Calculated properties

crystal, case, functional, remark, result
amorphous phase of InGaZnO₄ (3 K/ps quench), "O atom (bonded to 1 In, 1 Ga and 1 Zn; 3.38 Å from the defect) at interstitial H (charge -1; as a hydroxyl; nearest metals Ga at 2.4 Å, Zn at 2.5 Å, Zn at 2.9 Å, Zn at 2.9 Å and Ga at 3.1 Å)", HSE06 on r2SCAN geometries, "such values missed their lab check; a learned potential made the glass; metals trap two of the electrons, and in HSE06 such forms are almost never as stable as charge +1", ¹⁷O QCC (C_Q) 4.72 MHz
amorphous 4:2:3 indium-gallium-zinc oxide, "O atom (bonded to 3 In and 1 Zn; 3.37 Å from the defect) at an O vacancy holding one H (charge +1; as H on metal; the missing O was bonded to 1 In, 1 Ga and 2 Zn; nearest metals Ga at 1.7 Å, Zn at 2.1 Å, In at 2.5 Å, Zn at 2.8 Å and Zn at 3.5 Å)", LAK on r2SCAN geometries, such values missed their lab check; a learned potential made the glass, ¹⁷O QCC (C_Q) 2.15 MHz
gas-phase reaction MoOF4 → MoOF3 + F, -, a collision-limit estimate on ωB97M(2)//PBE0-D3(BJ) with Lindemann falloff, not checked against measurements, "lg(k_upper / s⁻¹) at 300 °C, 100 Pa of N₂ -20.7"
wurtzite AlN with 8.33% Gd on the cation sublattice, "+3% biaxially strained (0001) film, disorder represented by a single Al₄₄Gd₄N₄₈ SQS, concerted polarization flip through the flat-layered hexagonal structure", LDA, -, P_sp (half the switching charge along c) 112.1 μC/cm2
non-crystalline Si₃N₄ with 4.3 surface NH₂ and 4.3 surface NH per square nanometer, "reaction N-[C2H6ClSi]* + Hf(NMe2)4 → N-Hf(NMe2)3* + [C2H6ClSi]NMe2 (Hf(NMe2)4 = tetrakis(dimethylamido)hafnium) at a full inhibitor layer of dichlorodimethylsilane (bound by SiMe2Cl2 + H* → SiC2H6Cl* + HCl; 2.6 per nm²), less one molecule per cell,, cell footprint 1.16 nm², gas pressure set to 10 Pa", transition-state theory on rev-vdW-DF2//r2SCAN+rVV10, not checked against measurements; a higher saddle may lie on the way; an unconfirmed saddle; its edge-sharing tetrahedra may be unusually reactive; one patch of a glass that a learned potential made; the slab has a lower form; with estimated vibrations, log10 of the forward rate constant from the adsorbed state (s⁻¹) at 250 °C -19.8
Cl-atom loss from the weakly bound gas-phase complex CH₃Cl⁻ to give CH₃⁻, -, ωB97M-V//ωB97X-D3(BJ), not checked against measurements, dissociation energy D_0 3.69 eV
adsorbed CH₃N on Si-terminated tetragonal WSi₂(112), -, optB88-vdW//rev-vdW-DF2, the same calculation in rev-vdW-DF2 missed its lab check, "formation energy (gas-phase references: CH₄, NH₃, H₂) 0.14 eV"
dissociation step Mo(C₆H₆)(NH₂)(ad) → Mo(C₆H₆)(ad) + NH₂(ad) on β-Mo₂N(001) with mixed Mo/N termination, -, harmonic transition-state theory on optB88-vdW//rev-vdW-DF2, the same calculation in rev-vdW-DF2 missed its lab check on barriers, log10(k_f/s⁻¹) at 200 °C 5.9; log10(k_f/s⁻¹) at 300 °C 7.1; log10(k_f/s⁻¹) at 400 °C 8.0; log10 of the backward rate constant in site⁻¹ s⁻¹ at 300 °C and unit coverages 8.8